{"formula": "amorphous HfO2 with 6.7×10¹⁴ OH/cm²", "case": "reaction [C4H9S]* + HfCl4 → Cl* + [C4H9S]HfCl3 at a full inhibitor layer of butanethiol (bound by BuSH + OH* → C4H9S* + H2O; 3.3 per nm²), 1.19 nm² periodic slab model", "xc": "r²SCAN+rVV10", "remark": "not checked against measurements; from a constrained structure, not a true saddle; one patch of a glass that a learned potential made; the products lie above the transition state", "apparent barrier (transition state vs. separated reactants) [eV]": -0.41}
{"formula": "H-covered (0001) surface of AlN", "case": "reaction Mg(C5H5)2(g) + H* → MgC5H5* + C5H6(g) (exchange with a surface group; the molecule's C atom bonds to the surface group's H atom, and the rest of the molecule stays on the surface) at a surface Al atom, three out of four top-layer atoms carry H, 1.00 nm² simulation cell", "xc": "HSE06-D3(BJ)//r²SCAN+rVV10", "remark": "not checked against measurements; the product isn't quite the equation's", "reverse reaction barrier relative to the adsorbed product state [eV]": 2.47}
{"formula": "the gas-phase reaction Zn(C2H5)(acac) → Zn(acac) + C2H5", "case": "acac: acetylacetonate", "xc": "CCSD(T)//PBE0-D3(BJ)", "remark": "not checked against measurements", "enthalpy change for the reaction at 298 K [kJ mol⁻¹]": 295.1}
{"formula": "amorphous In-Ga-Zn oxide (In:Ga:Zn = 1:3:2)", "case": "O atom (neighbours Ga at 1.83 Å (which has 4 O), Ga at 1.88 Å (4 O), Zn at 2.02 Å (4 O)), defect-free, quenched sample 5", "xc": "HSE06 ΔSCF on r²SCAN geometries", "remark": "not checked against measurements; a learned potential made the glass", "E_B(O 1s) − ⟨E_B(O 1s, defect-free film)⟩ [eV]": -0.13}
{"formula": "tetragonal (P42/nmc) HfO2 with Ti on 12.5% of the cation sites", "case": "stress-free, one quasi-random Hf28Ti4O64 cell", "xc": "LDA", "remark": "not checked against measurements; the tetragonal cell is distorted, and is tetragonal only on average; the cell is held, and may deform if free", "mean electronic dielectric constant": 5.39}
{"formula": "Ge-doped ferromagnetic Ni(100) (one Ni site substituted, 1.7 Å below the surface)", "xc": "r²SCAN+rVV10 on rescaled rev-vdW-DF2 geometries", "remark": "the same calculation in rev-vdW-DF2 missed its lab check on pure metals", "formation energy of substitutional Ge on the Ni site, referenced to solid Ge and ferromagnetic solid Ni [eV]": -0.68, "energy of segregation from the corresponding site 5.2 Å deep to this site (negative if favorable) [eV]": 0.15}
{"formula": "NbBr5(g) + 13/12 Si3H8(g) → NbSi2(s) + 5/4 SiBr4(g) + 13/3 H2(g)", "xc": "optB88-vdW//rev-vdW-DF2", "remark": "this method missed its lab check, putting depositions too far uphill", "ΔE_rxn (electronic) [eV]": -1.69, "Δ_rG at 200 °C, p_i = 1 bar for every gas [eV]": -3.36, "Δ_rG at 300 °C, p_i = 1 bar for every gas [eV]": -3.66, "Δ_rG at 400 °C, p_i = 1 bar for every gas [eV]": -3.97}
{"formula": "amorphous SiO2 with 4.1 Si-CH3 groups/nm²", "case": "surface O atom (bonded to Si, and to In of the adsorbate; 2.3 Å below the adsorbate-free surface's top heavy atom) beside reacted InMe3 (split into C2H6In (on O) and CH3 (on Si)), adsorption density 0.69 nm⁻²", "xc": "r²SCAN on r²SCAN+rVV10 geometries", "remark": "one small patch, and a learned potential made the glass; other products may be lower", "Bader charge on O in the ground state [e]": -1.48, "O Bader charge (core-hole state, incl. hole charge) [e]": -0.85}
{"formula": "layered hexagonal (held flat) Al0.75Sc0.25N with P on 8.33% of the anion sites", "case": "stress-free, Al36Sc12P4N44 SQS supercell, one configuration", "xc": "LDA", "remark": "not checked against measurements", "relative energy (wurtzite phase = 0) [meV per formula unit]": 169.1}
{"formula": "aqueous conversion of [Co(NH3)2(OH)(H2O)3]⁺ (octahedral, quartet) to [Co(NH3)2(OH)(H2O)2]⁺ (trigonal bipyramidal, quartet)", "case": "water gained or lost referenced to the liquid", "xc": "PBE0-D3(BJ)/SMD//B3LYP-D4 with no outer waters", "remark": "not checked against measurements", "standard-state Gibbs free energy change (25 °C) [kJ mol⁻¹]": -11.6}
{"formula": "interstitial hydrogen in amorphous indium zinc oxide (In:Zn = 2:1)", "case": "sample #8, 168 atoms", "xc": "DD-PBE0", "remark": "a learned potential made the glass; the activation energy is too high, to judge by measurements; corrected for the glass's own relaxation", "long-range diffusion barrier relative to the most stable site, q = +1 [eV]": 1.34}
{"formula": "isolated neutral Cd–Ba atom pair", "case": "lowest-energy electronic state found", "xc": "scalar-relativistic r²SCAN", "energy of the next electron configuration found above the lowest at 0.35 Å separation [eV]": 0.92, "energy of the next electron configuration found above the lowest at 0.4 Å separation [eV]": 0.99, "energy of the next electron configuration found above the lowest at 0.5 Å separation [eV]": 0.80, "energy of the next electron configuration found above the lowest at 0.6 Å separation [eV]": 0.68, "energy of the next electron configuration found above the lowest at 0.7 Å separation [eV]": 0.30, "energy of the next electron configuration found above the lowest at 0.8 Å separation [eV]": 0.26}
{"formula": "Pt(111) at a terrace loading of 0.9 Cl/nm²", "case": "etch step *PtCl3 + *Cl → PtCl4(g) (the Pt is an adatom, and takes Cl from the terrace), in-plane supercell area: 1.07 nm2", "xc": "transition-state theory on RPBE//r²SCAN+rVV10", "remark": "not checked against measurements; its electronic state is in doubt; the products lie above the transition state", "log10 of the rate coefficient for barrier crossing in s⁻¹ at 25 °C": 3.2, "log10 of the rate coefficient for barrier crossing in s⁻¹ at 250 °C": 7.3, "log10 of the rate coefficient for barrier crossing in s⁻¹ at 600 °C": 9.4}
{"formula": "Si(100)-(2×1), with one H on each dimer atom", "case": "etch step (*Si)2SiF2 + H2O(g) → (*Si)SiF2(OH) + *SiH (H2O breaking the Si-Si back bond; once the site has reacted with 1 HF), 1.18 nm² cell", "xc": "transition-state theory on ωB97M-V//r²SCAN+rVV10 with a CCSD(T) cluster correction", "remark": "r2SCAN+rVV10 missed its lab check on barriers", "log10 r (r in s⁻¹ per free site) from the gas phase at 1 Torr, 25 °C": -19.2, "log10 r (r in s⁻¹ per free site) from the gas phase at 1 Torr, 250 °C": -10.2, "log10 r (r in s⁻¹ per free site) from the gas phase at 1 Torr, 600 °C": -5.3, "common logarithm of the elementary-step rate constant in s⁻¹ at 25 °C, referenced to the adsorbed state": -13.2, "common logarithm of the elementary-step rate constant in s⁻¹ at 250 °C, referenced to the adsorbed state": -2.9}
{"formula": "asymmetric 41.0° grain boundary (1 -11 7)/(3 -3 1) (Σ57) in bcc Mo", "xc": "r²SCAN", "largest interstitial site radius, center to nearest nucleus [Å]": 2.18}
{"formula": "COOH* → CO* + OH* on the Si-terminated C49-TiSi2(021) surface (a < c < b)", "xc": "harmonic transition-state theory on optB88-vdW//rev-vdW-DF2", "remark": "the same calculation in rev-vdW-DF2 missed its lab check on barriers", "lg(k_fwd/s⁻¹) at 200 °C": 6.1, "lg(k_fwd/s⁻¹) at 300 °C": 7.5, "lg(k_fwd/s⁻¹) at 400 °C": 8.5, "log₁₀(k_−1/s⁻¹), reverse step, per site with θ = 1 for each reacting adsorbate, T = 300 °C": -0.8}
{"formula": "gaseous SiMe3F⁺", "case": "doublet, cation of: fluorotrimethylsilane", "xc": "ωB97X-D3(BJ)", "net atomic charge of silicon in the Hirshfeld scheme [e]": 0.61, "min. Hirshfeld charge per Me ligand [e]": 0.09, "highest Hirshfeld charge on any one methyl ligand [e]": 0.35, "net atomic charge of fluorine in the Hirshfeld scheme [e]": -0.14, "Hirshfeld spin density on Si": 0.17, "lowest spin population on any one methyl ligand from Hirshfeld analysis": 0.06}
{"formula": "bare anatase TiO2(101) slab", "case": "ordered monolayer of the carboxylic acid C3H6O2 (R-COOH → RCOO* + H*, R = ethyl, H* on a surface anion), surface density 5.17 molecules per nm², 2 in each cell", "xc": "optB88-vdW on rev-vdW-DF2 geometries", "remark": "not checked against measurements; protons moved, so the layer isn't quite the equation's product", "SAM formation energy per molecule vs the unfunctionalized surface and gas-phase precursor (negative if exothermic) [eV]": -1.51}
{"formula": "antipolar o-HfO2 (Pbca) with 3.12% of cation sites occupied by Al and 3.12% by Nb", "case": "stress-free, Hf30AlNbO64 SQS supercell, one configuration", "xc": "r²SCAN+rVV10", "Al effective coordination number": 5.5, "average bond length of Al [Å]": 1.979, "Hf effective coordination number": 6.8, "average bond length of Hf [Å]": 2.132, "Nb effective coordination number": 6.6, "average bond length of Nb [Å]": 2.046}
{"formula": "gaseous MgI(OH)", "case": "name: hydroxoiodomagnesium", "xc": "ωB97M-V without VV10//ωB97X-D3(BJ)", "remark": "not checked against measurements", "mean static electronic polarisability [Å3]": 9.15}
{"formula": "vacant O site near the boundary between non-crystalline ZrO2 and non-crystalline Al2O3", "case": "4.2 Å from interface 2 in a-Al2O3, coordinated by 3 Al, E_F at the a-ZrO2 VBM, chemical potential referenced to O2 molecules", "xc": "r²SCAN", "remark": "one site in one model; includes a wider rearrangement of the stack; a lower structure may be missing; not checked against measurements", "defect formation energy in charge state +2 [eV]": -0.58}
{"formula": "amorphous oxide of Ga and Zn in the atomic ratio 1:1", "case": "O atom (bonded to 3 Ga at 1.90 to 1.95 Å), undefected host, quenched structure no. 2", "xc": "LAK on r²SCAN geometries", "remark": "such values missed their lab check; a learned potential made the glass", "NQCC C_Q for ¹⁷O [MHz]": 5.67}
{"formula": "amorphous In-Ga-Zn-O (In:Ga:Zn = 2:1:2)", "case": "O atom (bonded to 1 In and 3 Zn; 3.29 Å from the defect) at interstitial H (charge +1; as a hydroxyl; nearest metals In at 2.5 Å, In at 2.7 Å, In at 2.8 Å, Zn at 2.8 Å and In at 2.9 Å)", "xc": "r²SCAN", "remark": "not checked against measurements; a learned potential made the glass; includes a lasting rearrangement of the glass; without the cell's charged background, about 0.2 eV higher per unit of positive charge; with the core hole its sign may differ", "O 1s BE shift (initial state only) vs. mean O BE of the defect-free film [eV]": -0.15, "O 1s binding energy shift in the initial-state approximation, relative to the same atom without the defect [eV]": 0.05}
{"formula": "adsorbed N(CH3)2 on the Al/Co-terminated (110) surface of CoAl", "case": "periodic surface cell of 0.91 square nanometres", "xc": "rev-vdW-DF2", "WF at 1.1 per nm² [eV]": 4.28, "mean net charge per adsorbate from Bader analysis, coverage 1.1 per nm² [e]": -0.67, "WF at 2.2 per nm² [eV]": 3.79, "mean net charge per adsorbate from Bader analysis, coverage 2.2 per nm² [e]": -0.69, "WF at 3.3 per nm² [eV]": 3.53, "mean net charge per adsorbate from Bader analysis, coverage 3.3 per nm² [e]": -0.70}